{"compound": "intermetallic PdBi", "space_group": "P6_3/mmc, hexagonal", "method": "r²SCAN", "crystal density [g/cm^3]": 11.57, "E_hull (compound itself excluded from the hull) [meV/atom]": -47, "cohesion energy [eV/atom]": 3.49, "total density of states (TDOS) at EF [per eV per atom]": 0.42, "experimental value": "density = 11.88 g/cm³ (sobolevskite, X-ray density)"}
{"compound": "intermetallic Rb2AgAu2", "space_group": "Immm, orthorhombic", "method": "r2SCAN+rVV10", "crystal density [g/cm^3]": 7.77, "E_hull (compound itself excluded from the hull) [meV/atom]": 17, "cohesion energy [eV/atom]": 2.68, "total density of states (TDOS) at EF [per eV per atom]": 0.22}
{"compound": "SrYMgFeO6", "space_group": "Pc", "method": "r2SCAN+U", "crystal density [g/cm^3]": 5.23, "E_hull (compound itself excluded from the hull) [meV/atom]": 53}
{"compound": "LiGa2SnSb (lithium gallium tin antimonide)", "space_group": "P-4m2, tetragonal", "method": "r²SCAN", "crystal density [g/cm^3]": 5.24, "E_hull (compound itself excluded from the hull) [meV/atom]": 23, "cohesion energy [eV/atom]": 2.87, "total density of states (TDOS) at EF [per eV per atom]": 0.02}
{"compound": "Hf2TiN3 (hafnium titanium nitride)", "space_group": "I4/mmm, tetragonal", "method": "r²SCAN", "crystal density [g/cm^3]": 11.21, "E_hull (compound itself excluded from the hull) [meV/atom]": 31, "cohesion energy [eV/atom]": 7.19, "total density of states (TDOS) at EF [per eV per atom]": 0.34}
{"compound": "alpha-MoSi2", "space_group": "I4/mmm", "method": "r²SCAN", "crystal density [g/cm^3]": 6.30, "E_hull (compound itself excluded from the hull) [meV/atom]": -149, "cohesion energy [eV/atom]": 5.46, "total density of states (TDOS) at EF [per eV per atom]": 0.07, "experimental value": "density = 6.25 g/cm³ (tetragonal)"}
{"compound": "Zr6O5 (zirconium oxide)", "space_group": "Imm2, orthorhombic", "method": "r²SCAN", "crystal density [g/cm^3]": 6.80, "E_hull (compound itself excluded from the hull) [meV/atom]": 16, "cohesion energy [eV/atom]": 7.02}
{"compound": "SbCl3", "space_group": "R-3c", "method": "r²SCAN", "crystal density [g/cm^3]": 3.31, "E_hull (compound itself excluded from the hull) [meV/atom]": 94, "experimental value": "SbCl3 (Pnma): density = 3.14 g/cm³ (288 to 298 K)"}
{"compound": "Cu4ZnV2O8 (copper zinc vanadium oxide)", "space_group": "P-4, tetragonal", "method": "r2SCAN+U", "crystal density [g/cm^3]": 4.99, "E_hull (compound itself excluded from the hull) [meV/atom]": 64}
{"compound": "ordered MgHf0.5Zr1.5N3", "space_group": "C2/m, monoclinic", "method": "GGA-PBEsol", "crystal density [g/cm^3]": 7.13, "E_hull (compound itself excluded from the hull) [meV/atom]": 36, "total density of states (TDOS) at EF [per eV per atom]": 0.22}
{"compound": "PtIn2Se4 (platinum indium selenide)", "space_group": "I4/m, tetragonal", "method": "r2SCAN+rVV10", "crystal density [g/cm^3]": 6.76, "E_hull (compound itself excluded from the hull) [meV/atom]": 30, "cohesion energy [eV/atom]": 3.74}
{"compound": "intermetallic TiTaRe2", "space_group": "P4/mmm, tetragonal", "method": "r²SCAN", "crystal density [g/cm^3]": 16.01, "E_hull (compound itself excluded from the hull) [meV/atom]": 9, "cohesion energy [eV/atom]": 7.34, "total density of states (TDOS) at EF [per eV per atom]": 0.45}
{"compound": "W3TeO12", "space_group": "P1, triclinic", "method": "r2SCAN+U", "crystal density [g/cm^3]": 7.16, "E_hull (compound itself excluded from the hull) [meV/atom]": 22}
{"compound": "LaPa7O19 (lanthanum protactinium oxide)", "space_group": "R3m, rhombohedral", "method": "r²SCAN", "crystal density [g/cm^3]": 9.20, "E_hull (compound itself excluded from the hull) [meV/atom]": 15, "cohesion energy [eV/atom]": 7.66}
{"compound": "VO2F", "space_group": "Cc", "method": "r2SCAN+U", "crystal density [g/cm^3]": 3.48, "E_hull (compound itself excluded from the hull) [meV/atom]": 4}
{"compound": "CaP3NOF18", "space_group": "P1, triclinic", "method": "r2SCAN+rVV10", "crystal density [g/cm^3]": 2.52, "cohesion energy [eV/atom]": 4.27}